{"formula": "SrMo6Se8", "sg": "R-3", "case": "W substituting for Mo, 1 in 12", "xc": "SevenNet-l3i5 (machine-learned potential)", "ΔE_sub [eV]": 0.5}
{"formula": "tetragonal HfScZn₂ (110)", "sg": "P4/mmm", "case": "9.2 Å slab", "xc": "r2SCAN+SOC", "work function [eV]": 4.0}
{"formula": "trigonal Al₃Ru₆Ta₂Ti", "sg": "P3̄m1", "case": "neutral ruthenium-site vacancy (next to 4 Al and 4 Ta), 36 atoms/cell", "xc": "HSE06", "density of electronic states g(E) within roughly 0.4 eV on either side of the Fermi level [states/eV per atom]": 0.302}
{"formula": "Heusler GaNi₂Sc (110)", "case": "10.5 Å slab", "xc": "WC", "density of electronic states g(E) within roughly 0.2 eV on either side of the Fermi level [states/eV per atom]": 0.680}
{"formula": "monoclinic Ga₄SSe₃", "sg": "Cm", "xc": "r2SCAN+D3(BJ)", "calculated Eg [eV]": 1.6}
{"formula": "trigonal CrNTa", "sg": "P31m", "case": "carbon on the nitrogen site (site 2 of 2), 1 in every 9 substituted", "xc": "GGA-PBEsol", "ΔE_sub [eV]": 1.1}
{"formula": "cubic F₆MgMnRb₂", "sg": "Fm3̄m", "xc": "HSEsol", "calculated widest band gap in the vicinity of the Fermi level [eV]": 5.718, "calculated energy gap between occupied and unoccupied states [eV]": 5.718, "max. atomic spin moment ms [μB]": 4.451}
{"formula": "CuIn2Se3Cl", "sg": "Cm", "case": "(010) surface, 4.1 Å film", "xc": "GGA-PBEsol", "E_surf [J/m^2]": 0.3}
{"formula": "double perovskite In₂MnNiO₆ (010)", "case": "10.6 Å slab", "xc": "HSE06", "average nearest-neighbor distance ⟨dNN⟩ [Å]": 1.935, "vertical distance between the film's topmost and bottommost nuclei [Å]": 9.955, "smallest interatomic separation [Å]": 1.773}
{"formula": "tetragonal CuPt₂Zn", "sg": "P4/mmm", "case": "neutral antisite zinc on the platinum sublattice, 32 atoms/cell", "xc": "LDA", "density of electronic states g(E) within roughly 0.4 eV on either side of the Fermi level [states/eV per atom]": 0.438}
{"formula": "cubic Ca₆O₈Sn", "sg": "Fm3̄m", "case": "iron on the tin site, 1 in every 4 substituted", "xc": "r²SCAN", "calculated widest band gap in the vicinity of the Fermi level [eV]": 2.191, "calculated energy gap between occupied and unoccupied states [eV]": 0.000}
{"formula": "rhombohedral BiInSe₂ (101̄0)", "sg": "R3̄m", "case": "6.1 Å slab", "xc": "HSE06", "calculated Eg [eV]": 1.1}
{"formula": "monoclinic AsMgPSi (010)", "sg": "Cc", "case": "4.1 Å slab", "xc": "HISS", "calculated minimum direct energy gap [eV]": 2.256}
{"formula": "TiCr2", "sg": "Fd-3m", "case": "Mn substituting for Ti, 1 in 8", "xc": "SOGGA", "ΔE_sub [eV]": 1.3}
{"formula": "orthorhombic BO₂SeY", "sg": "Cmc2₁", "xc": "revTPSS", "remark": "doubtful: it includes the strain energy of another functional's geometry", "heat of formation [eV per atom]": -2.5}
{"formula": "tetragonal AgTi₂", "sg": "I4/mmm", "xc": "LDA", "density of electronic states g(E) within roughly 0.4 eV on either side of the Fermi level [states/eV per atom]": 0.841}